r²SCAN with spin–orbit coupling gives C₁₁H₁₃NO₃S (P-1) a valence-band spin-splitting energy of 0.00 meV, a valence-band spin-splitting strength α_v of 0.00 eV Å, a SOC-induced conduction-band spin splitting of 0.00 meV and a conduction band spin splitting parameter α_c of 0.00 eV Å.

r²SCAN with spin–orbit coupling predicts that Cs₂NaZrOF₅ (I4mm) has a valence-band spin-splitting energy of 0.00 meV and a SOC-induced conduction-band spin splitting of 0.00 meV.

r²SCAN with spin–orbit coupling predicts that Ag₆SeS₂ (C2/m) has a valence-band spin-splitting energy of 0.00 meV, a valence-band spin-splitting strength α_v of 0.00 eV Å, a SOC-induced conduction-band spin splitting of 0.00 meV and a conduction band spin splitting parameter α_c of 0.00 eV Å.

r²SCAN with spin–orbit coupling gives CsPaB2O6 (Pmn21) a valence-band spin-splitting energy of 0.00 meV, a valence-band spin-splitting strength α_v of 0.14 eV Å, a SOC-induced conduction-band spin splitting of 0.00 meV and a conduction band spin splitting parameter α_c of 0.06 eV Å.

r²SCAN with spin–orbit coupling gives C₁₆H₁₈O₄ (P2₁/c) a valence-band spin-splitting energy of 0.00 meV, a valence-band spin-splitting strength α_v of 0.00 eV Å, a SOC-induced conduction-band spin splitting of 0.00 meV and a conduction band spin splitting parameter α_c of 0.00 eV Å.

r²SCAN with spin–orbit coupling predicts that Ag₂NCl₃ (C2/m) has a valence-band spin-splitting energy of 0.00 meV, a valence-band spin-splitting strength α_v of 0.00 eV Å, a SOC-induced conduction-band spin splitting of 0.00 meV and a conduction band spin splitting parameter α_c of 0.00 eV Å.

r²SCAN with spin–orbit coupling predicts that RbAgB₂Br₈ (R-3) has a valence-band spin-splitting energy of 0.00 meV, a valence-band spin-splitting strength α_v of 0.00 eV Å, a SOC-induced conduction-band spin splitting of 0.00 meV and a conduction band spin splitting parameter α_c of 0.00 eV Å.

r²SCAN with spin–orbit coupling gives MgAl₂SiN₄ (I-42m) a valence-band spin-splitting energy of 0.00 meV and a SOC-induced conduction-band spin splitting of 0.00 meV.

r²SCAN with spin–orbit coupling predicts that Hg₃SbBr₃ (Pm) has a valence-band spin-splitting energy of 10 meV, a valence-band spin-splitting strength α_v of 0.75 eV Å, a SOC-induced conduction-band spin splitting of 8 meV and a conduction band spin splitting parameter α_c of 0.58 eV Å.

r²SCAN with spin–orbit coupling predicts that LaPS₄ (P2₁/m) has a valence-band spin-splitting energy of 0.00 meV, a valence-band spin-splitting strength α_v of 0.00 eV Å, a SOC-induced conduction-band spin splitting of 0.00 meV and a conduction band spin splitting parameter α_c of 0.00 eV Å.

r²SCAN with spin–orbit coupling predicts that BaBr₂·2H₂O (C2/c) has a valence-band spin-splitting energy of 0.00 meV, a valence-band spin-splitting strength α_v of 0.00 eV Å, a SOC-induced conduction-band spin splitting of 0.00 meV and a conduction band spin splitting parameter α_c of 0.00 eV Å.

r²SCAN with spin–orbit coupling gives MgAl2Te2Se2 (C2) a valence-band spin-splitting energy of 0.00 meV, a valence-band spin-splitting strength α_v of 0.10 eV Å, a SOC-induced conduction-band spin splitting of 0.00 meV and a conduction band spin splitting parameter α_c of 0.09 eV Å.

r²SCAN with spin–orbit coupling gives ramsdellite TiO2 (Pnma) a valence-band spin-splitting energy of 0.00 meV, a valence-band spin-splitting strength α_v of 0.00 eV Å, a SOC-induced conduction-band spin splitting of 0.00 meV and a conduction band spin splitting parameter α_c of 0.00 eV Å.

r²SCAN with spin–orbit coupling gives chalcopyrite ZnSnN2 (I-42d) a valence-band spin-splitting energy of 0.00 meV and a SOC-induced conduction-band spin splitting of 0.00 meV.

r²SCAN with spin–orbit coupling predicts that CsTaB2O6 (Pmn21) has a valence-band spin-splitting energy of 0.00 meV, a SOC-induced conduction-band spin splitting of 16 meV and a conduction band spin splitting parameter α_c of 0.23 eV Å.

r²SCAN with spin–orbit coupling gives Li₃(SO₃)(OH) (P2₁/m) a valence-band spin-splitting energy of 0.00 meV, a valence-band spin-splitting strength α_v of 0.00 eV Å, a SOC-induced conduction-band spin splitting of 0.00 meV and a conduction band spin splitting parameter α_c of 0.00 eV Å.

r²SCAN with spin–orbit coupling predicts that Ba3AgNbS6 (R-3c) has a valence-band spin-splitting energy of 0.00 meV, a valence-band spin-splitting strength α_v of 0.00 eV Å, a SOC-induced conduction-band spin splitting of 0.00 meV and a conduction band spin splitting parameter α_c of 0.00 eV Å.

r²SCAN with spin–orbit coupling predicts that KAlS₄ (P-1) has a valence-band spin-splitting energy of 0.00 meV, a valence-band spin-splitting strength α_v of 0.00 eV Å, a SOC-induced conduction-band spin splitting of 0.00 meV and a conduction band spin splitting parameter α_c of 0.00 eV Å.

r²SCAN with spin–orbit coupling gives Cs₂ZnSiSe₄ (Fddd) a valence-band spin-splitting energy of 0.00 meV, a valence-band spin-splitting strength α_v of 0.00 eV Å, a SOC-induced conduction-band spin splitting of 0.00 meV and a conduction band spin splitting parameter α_c of 0.00 eV Å.

r²SCAN with spin–orbit coupling predicts that NbO2F (P-1) has a valence-band spin-splitting energy of 0.00 meV, a valence-band spin-splitting strength α_v of 0.00 eV Å, a SOC-induced conduction-band spin splitting of 0.00 meV and a conduction band spin splitting parameter α_c of 0.00 eV Å.

r²SCAN with spin–orbit coupling predicts that Mg₂ScTaO₆ (R3) has a valence-band spin-splitting energy of 42 meV and a SOC-induced conduction-band spin splitting of 120 meV.

r²SCAN with spin–orbit coupling predicts that AuF₃ (P6₁22) has a valence-band spin-splitting energy of 21 meV, a SOC-induced conduction-band spin splitting of 14 meV and a conduction band spin splitting parameter α_c of 0.22 eV Å.

r²SCAN with spin–orbit coupling predicts that Li6TlNbO6 (R-3m) has a valence-band spin-splitting energy of 0.00 meV, a valence-band spin-splitting strength α_v of 0.00 eV Å, a SOC-induced conduction-band spin splitting of 0.00 meV and a conduction band spin splitting parameter α_c of 0.00 eV Å.

r²SCAN with spin–orbit coupling gives Ca5Ta4O15 (P-3c1) a valence-band spin-splitting energy of 0.00 meV, a valence-band spin-splitting strength α_v of 0.00 eV Å, a SOC-induced conduction-band spin splitting of 0.00 meV and a conduction band spin splitting parameter α_c of 0.00 eV Å.